Within r2SCAN meta-GGA, monoclinic In₂Ga₄As₅P [Cm] is found to have a density of 5.245 g/cm^3, an average distance from each atom to its closest neighbor of 2.456 angstrom, a unit-cell edge length a of 21.21 angstrom, a b of 4.075 angstrom, a length of lattice vector c of 7.098 angstrom and a conventional unit-cell parameter β of 109.3 °. monoclinic GaAlSb₂ [Cm] was studied in DFT (PBEsol), where its density equals 4.877 g/cm^3, its average distance from each atom to its closest neighbor equals 2.653 angstrom, its unit-cell edge length a equals 14.40 angstrom, its b equals 4.345 angstrom, its length of lattice vector c equals 12.28 angstrom and its conventional unit-cell parameter β equals 115.2 °. Within DFT (PBEsol), orthorhombic HfTi₃O₈ [Immm] is found to have a density of 5.742 g/cm^3, an average distance from each atom to its closest neighbor of 1.957 angstrom, a unit-cell edge length a of 6.023 angstrom, a b of 6.551 angstrom, a length of lattice vector c of 6.598 angstrom and an average distance d_avg from Ti to the 6 nearest atoms of 1.965 angstrom. Within DFT (PBEsol), Pd6Pt2GeSi7 [Pm] is found to have a density of 9.109 g/cm^3, an average distance from each atom to its closest neighbor of 2.434 angstrom, a unit-cell edge length a of 5.584 angstrom, a b of 6.998 angstrom, a length of lattice vector c of 6.055 angstrom and a conventional unit-cell parameter β of 90.02 °. orthorhombic Rb₄MoSe₂S₂ [Cmm2] was studied in DFT (PBE), where its density equals 3.340 g/cm^3, its average distance from each atom to its closest neighbor equals 2.843 angstrom, its unit-cell edge length a equals 9.680 angstrom, its b equals 9.824 angstrom, its length of lattice vector c equals 6.900 angstrom and its mean nearest-neighbour (NN) separation for sulfur equals 2.300 angstrom. monoclinic Ti₂Cl₃IBr₂ [Pm] was studied in PBE+D3(BJ), where its density equals 3.776 g/cm^3, its average distance from each atom to its closest neighbor equals 2.486 angstrom, its unit-cell edge length a equals 6.287 angstrom, its b equals 5.822 angstrom, its length of lattice vector c equals 6.594 angstrom and its conventional unit-cell parameter β equals 117.0 °. Within DFT (PBEsol), monoclinic HfSn₂GeSi₂N₈ [Pm] is found to have a density of 5.762 g/cm^3, an average distance from each atom to its closest neighbor of 1.845 angstrom, a unit-cell edge length a of 8.123 angstrom, a b of 3.178 angstrom, a length of lattice vector c of 8.301 angstrom and a conventional unit-cell parameter β of 118.0 °. Al2PSb [Cm] was studied in DFT (PBE), where its density equals 3.423 g/cm^3, its average distance from each atom to its closest neighbor equals 2.464 angstrom, its unit-cell edge length a equals 13.69 angstrom, its b equals 4.141 angstrom, its length of lattice vector c equals 7.186 angstrom and its conventional unit-cell parameter β equals 100.1 °. monoclinic Nb₃CoNi₇ [Cm] was studied in DFT (PBE), where its density equals 8.979 g/cm^3, its average distance from each atom to its closest neighbor equals 2.554 angstrom, its unit-cell edge length a equals 8.299 angstrom, its b equals 3.641 angstrom, its length of lattice vector c equals 9.463 angstrom and its conventional unit-cell parameter β equals 104.5 °. monoclinic Ta₃NbAs₄O₂₀ [Pm] was studied in DFT (PBE), where its density equals 4.567 g/cm^3, its average distance from each atom to its closest neighbor equals 1.759 angstrom, its unit-cell edge length a equals 6.949 angstrom, its b equals 5.568 angstrom, its length of lattice vector c equals 11.80 angstrom and its conventional unit-cell parameter β equals 90.03 °. Within DFT-LDA, rhombohedral YSc₃O₆ [R3] is found to have a density of 4.516 g/cm^3, an average distance from each atom to its closest neighbor of 2.054 angstrom, a unit-cell edge length a of 5.376 angstrom, a length of lattice vector c of 14.09 angstrom and an average distance d_avg from Sc to the 6 nearest atoms of 2.101 angstrom. trigonal In₃Ga₂AlAs₃N₃ [P3m1] was studied in DFT (PBEsol), where its density equals 5.737 g/cm^3, its average distance from each atom to its closest neighbor equals 2.158 angstrom, its unit-cell edge length a equals 3.720 angstrom, its length of lattice vector c equals 37.55 angstrom, its average distance d_avg from As to the 4 nearest atoms equals 2.460 angstrom and its average distance d_avg from N to the 4 nearest atoms equals 2.169 angstrom.